DFT results

Crystal, Case, Functional, Remark, Average segregation energy per solute atom relative to the most stable site in bulk NiSi (negative if bound) [eV]
H at the asymmetric 104° grain boundary (2 -3 5)/(-1 0 -1) in MnP-type NiSi, "lowest arrangement found, 3.16 solute atoms per nm²", RPBE, not checked against measurements; the solute changed the boundary's structure; may depend on the cell's size, -0.63